Within RPBE, Ti ad-cluster of 3 atoms on Ti(0001) (lowest-lying isomer found, unreacted with the support) (remark: the same calculation in r2SCAN+rVV10 missed its lab check; the slab's magnetism may be an artefact) is found to have a −E$_{form}$ per atom of the adsorbed cluster, relative to isolated adatoms (positive = stable) of 0.33 eV, an energy cost of splitting off one atom as an isolated adatom of 0.72 eV, an E$_{form}$ per atom (vs. bulk metal) of 0.38 eV and an average binding energy per atom of the supported cluster, free-atom reference (positive = bound) of 4.43 eV. Within PBEsol, a 5-atom Ta cluster on bare MgO(100) (lowest form found, unreacted with the surface) (remark: the same calculation in r2SCAN+rVV10 missed its lab check; the program warned about an electronic state) is found to have a −E$_{form}$ per atom of the adsorbed cluster, relative to isolated adatoms (positive = stable) of 3.84 eV, an energy cost of splitting off one atom as an isolated adatom of 5.16 eV, an E$_{form}$ per atom (vs. bulk metal) of 2.88 eV, an average binding energy per atom of the supported cluster, free-atom reference (positive = bound) of 6.05 eV and a ΔE of fission into supported clusters of size 3 and 2 of 6.47 eV. Rh ad-cluster of 6 atoms on Rh(111) (lowest-lying isomer found, unreacted with the support) was studied in PBEsol (remark: the same calculation in r2SCAN+rVV10 missed its lab check; its magnetic state differs between methods), where its −E$_{form}$ per atom of the adsorbed cluster, relative to isolated adatoms (positive = stable) equals 0.89 eV, its energy cost of splitting off one atom as an isolated adatom equals 1.38 eV, its E$_{form}$ per atom (vs. bulk metal) equals 0.83 eV, its average binding energy per atom of the supported cluster, free-atom reference (positive = bound) equals 5.84 eV, its ΔE of fission into supported clusters of size 4 and 2 equals 1.95 eV and its ΔE of fission into supported clusters of size 3 and 3 equals 1.97 eV. a 3-atom titanium nucleus on the clean α-Al$_2$O$_3$(0001) surface (lowest-lying isomer found, unreacted with the support) was studied in r2SCAN+rVV10 (remark: this method missed its lab check), where its −E$_{form}$ per atom of the adsorbed cluster, relative to isolated adatoms (positive = stable) equals 0.53 eV, its energy cost of splitting off one atom as an isolated adatom equals 0.92 eV, its E$_{form}$ per atom (vs. bulk metal) equals 0.97 eV and its average binding energy per atom of the supported cluster, free-atom reference (positive = bound) equals 3.90 eV. Cu(100)-supported Rh5 cluster (lowest-lying isomer found, unreacted with the support) was studied in RPBE (remark: the same calculation in r2SCAN+rVV10 missed its lab check), where its −E$_{form}$ per atom of the adsorbed cluster, relative to isolated adatoms (positive = stable) equals 0.55 eV, its E$_{form}$ per atom (vs. bulk metal) equals 0.89 eV, its average binding energy per atom of the supported cluster, free-atom reference (positive = bound) equals 4.09 eV and its ΔE of fission into supported clusters of size 3 and 2 equals 0.95 eV. a 6-atom Sn cluster on bare Si(100), with buckled dimers (p(2×2)) (lowest form found, unreacted with the surface) was studied in rev-vdW-DF2 (remark: the same calculation in r2SCAN+rVV10 missed its lab check; may include a change of the surface itself; a larger cell may hold a lower, longer shape; the flat form isn't level), where its −E$_{form}$ per atom of the adsorbed cluster, relative to isolated adatoms (positive = stable) equals 0.46 eV and its energy cost of splitting off one atom as an isolated adatom equals 0.07 eV. Within RPBE, a 2-atom In cluster on bare tetragonal W2N(001), of the β-Mo2N type (lowest form found, unreacted with the surface) (remark: the same calculation in r2SCAN+rVV10 missed its lab check; the surface is metastable, as it has a lower form) is found to have a −E$_{form}$ per atom of the adsorbed cluster, relative to isolated adatoms (positive = stable) of -0.11 eV, an energy cost of splitting off one atom as an isolated adatom of -0.21 eV and an average binding energy per atom of the supported cluster, free-atom reference (positive = bound) of 2.40 eV. Within HSE06+D3(BJ)//r2SCAN+rVV10, a cluster of 4 Mo atoms on a 1L h-BN sheet (lowest-lying isomer found, unreacted with the support) (remark: the same calculation in r2SCAN+rVV10 missed its lab check) is found to have a −E$_{form}$ per atom of the adsorbed cluster, relative to isolated adatoms (positive = stable) of 1.82 eV, an average binding energy per atom of the supported cluster, free-atom reference (positive = bound) of 2.20 eV and a ΔE of fission into supported clusters of size 2 and 2 of 2.67 eV.